At the HSE06 hybrid DFT level, vanadium (V, which isn't a vacancy) on La's site in hexagonal La2O3 [P-3m1] (charge 0, spin 1, about C3v symmetry, nucleus: O with 5 La at 2.43 to 2.80 Å, 3.46 Å from the atom with the most spin, mean of 3 alike) shows a principal component of A(¹⁷O) with the smallest absolute value of -0.16 MHz, a ¹⁷O principal hyperfine coupling constant (middle by magnitude) of -0.18 MHz, a principal component of A(¹⁷O) with the largest absolute value of -1.11 MHz and a core-polarization contribution to the ¹⁷O isotropic hyperfine coupling constant of 0.04 MHz.

At the HSE06 hybrid DFT level, Ir replacing Ti (Ir(Ti)) in rutile titanium(IV) oxide [P42/mnm, #136] (charge +1, spin 1, about D2h symmetry, nucleus: O with 1 Ir at 1.91 Å and 2 Ti at 2.04 to 2.05 Å, 1.91 Å from the atom with the most spin, mean of 2 alike) shows a principal component of A(¹⁷O) with the smallest absolute value of -4.77 MHz, a ¹⁷O principal hyperfine coupling constant (middle by magnitude) of 9.95 MHz, a principal component of A(¹⁷O) with the largest absolute value of -20.9 MHz and a core-polarization contribution to the ¹⁷O isotropic hyperfine coupling constant of 11.7 MHz.

According to HSE06 hybrid DFT, the Zr-Y pair (Zr(Al)–Y(Al)) in alpha-aluminum(III) oxide [R-3c, #167] (charge 0, spin 1/2, about C3 symmetry, nucleus: O with 2 Al at 1.83 to 1.84 Å, 1 Zr at 2.16 Å and 1 Y at 2.28 Å, 2.16 Å from the atom with the most spin, mean of 3 alike) has a principal component of A(¹⁷O) with the smallest absolute value of -0.20 MHz, a ¹⁷O principal hyperfine coupling constant (middle by magnitude) of -0.58 MHz, a principal component of A(¹⁷O) with the largest absolute value of -11.9 MHz and a core-polarization contribution to the ¹⁷O isotropic hyperfine coupling constant of 1.99 MHz.

At the HSE06 hybrid DFT level, the vacancy-Al pair (V(O)–Al(Si)) in zircon-type hafnium(IV) silicate (charge 0, spin 1/2, about Cs symmetry, nucleus: O with 1 Si at 1.65 Å and 2 Hf at 2.15 to 2.24 Å, 3.85 Å from the atom with the most spin) shows a principal component of A(¹⁷O) with the smallest absolute value of -11.2 MHz, a ¹⁷O principal hyperfine coupling constant (middle by magnitude) of -11.4 MHz, a principal component of A(¹⁷O) with the largest absolute value of -17.8 MHz and a core-polarization contribution to the ¹⁷O isotropic hyperfine coupling constant of 0.86 MHz.

At the HSE06 hybrid DFT level, the Nb-Ga pair (Nb(Zr)–Ga(Zr)) in m-zirconium(IV) oxide (charge +1, spin 1/2, about C1 symmetry, nucleus: O with 1 Ga at 1.91 Å and 2 Zr at 2.04 to 2.15 Å, 2.74 Å from the atom with the most spin) (remark: a lower, rearranged state exists) shows a principal component of A(¹⁷O) with the smallest absolute value of -0.09 MHz, a ¹⁷O principal hyperfine coupling constant (middle by magnitude) of 0.10 MHz, a principal component of A(¹⁷O) with the largest absolute value of -11.8 MHz and a core-polarization contribution to the ¹⁷O isotropic hyperfine coupling constant of 2.98 MHz.

At the HSE06 hybrid DFT level, Mo on In's site next to interstitial O in bixbyite In2O3 [Ia-3] (charge 0, spin 1/2, on the In site with 6 O at a mean 2.19 Å, about C1 symmetry, nucleus: O with 1 Mo at 1.80 Å and 2 In at 2.21 to 2.30 Å, part of the defect, 1.8 Å from the atom with the most spin) shows a principal component of A(¹⁷O) with the smallest absolute value of 3.23 MHz, a ¹⁷O principal hyperfine coupling constant (middle by magnitude) of -5.11 MHz, a principal component of A(¹⁷O) with the largest absolute value of 14.4 MHz and a core-polarization contribution to the ¹⁷O isotropic hyperfine coupling constant of -5.05 MHz.

At the HSE06 hybrid DFT level, the S-S pair (S(O)–S(O)) in alpha-quartz silicon(IV) oxide (charge +1, spin 1/2, about C2 symmetry, nucleus: O with 2 Si at 1.59 to 1.63 Å, 3.17 Å from the atom with the most spin, mean of 2 alike) shows a principal component of A(¹⁷O) with the smallest absolute value of 0.21 MHz, a ¹⁷O principal hyperfine coupling constant (middle by magnitude) of 0.30 MHz, a principal component of A(¹⁷O) with the largest absolute value of -2.33 MHz and a core-polarization contribution to the ¹⁷O isotropic hyperfine coupling constant of 0.58 MHz.

According to HSE06 hybrid DFT, the Sc-La pair (Sc(Hf)–La(Hf)) in m-hafnium(IV) oxide (charge -1, spin 1/2, about C1 symmetry, nucleus: O with 3 Hf at 2.04 to 2.13 Å, 4.88 Å from the atom with the most spin) (remark: this charge is never the stable one) has a principal component of A(¹⁷O) with the smallest absolute value of -0.32 MHz, a ¹⁷O principal hyperfine coupling constant (middle by magnitude) of -0.42 MHz, a principal component of A(¹⁷O) with the largest absolute value of -8.88 MHz and a core-polarization contribution to the ¹⁷O isotropic hyperfine coupling constant of 2.21 MHz.

At the HSE06 hybrid DFT level, the Ti-N pair (Ti(Hf)–N(O)) in hafnium zirconate (HfZrO4) [Pc, #7] (polar orthorhombic phase, Hf and Zr in alternate (001) planes, charge 0, spin 1/2, on the O site with 2 Hf and 1 Zr at a mean 2.11 Å, about C1 symmetry, nucleus: O with 2 Hf at 2.03 to 2.16 Å and 1 Zr at 2.16 Å, 2.69 Å from the atom with the most spin) (remark: this charge is never the stable one) shows a principal component of A(¹⁷O) with the smallest absolute value of -6.09 MHz, a ¹⁷O principal hyperfine coupling constant (middle by magnitude) of -6.15 MHz, a principal component of A(¹⁷O) with the largest absolute value of -25.6 MHz and a core-polarization contribution to the ¹⁷O isotropic hyperfine coupling constant of 5.22 MHz.

At the HSE06 hybrid DFT level, S on O's site next to S on O's site in β-Ga2O3 [C2/m] (charge +1, spin 1/2, on the O site with 3 Ga at a mean 1.91 Å and the O site with 3 Ga at a mean 1.91 Å, about Ci symmetry, nucleus: O with 3 Ga at 1.84 to 1.95 Å, 3.14 Å from the atom with the most spin, mean of 2 alike) (remark: this charge is never the stable one) shows a principal component of A(¹⁷O) with the smallest absolute value of -4.73 MHz, a ¹⁷O principal hyperfine coupling constant (middle by magnitude) of -4.79 MHz, a principal component of A(¹⁷O) with the largest absolute value of -11.8 MHz and a core-polarization contribution to the ¹⁷O isotropic hyperfine coupling constant of 1.77 MHz.

According to HSE06 hybrid DFT, Ru on Ti's site in tetragonal SrTiO3 [I4/mcm] (charge -1, spin 1/2, about C4h symmetry, nucleus: O with 1 Ti at 1.89 Å, 1 Ru at 2.00 Å and 3 Sr at 2.68 to 2.85 Å, 2.0 Å from the atom with the most spin, mean of 4 alike) (remark: some of the distortion may be the host's own) has a principal component of A(¹⁷O) with the smallest absolute value of 5.13 MHz, a ¹⁷O principal hyperfine coupling constant (middle by magnitude) of 7.14 MHz, a principal component of A(¹⁷O) with the largest absolute value of -14.6 MHz and a core-polarization contribution to the ¹⁷O isotropic hyperfine coupling constant of 5.27 MHz.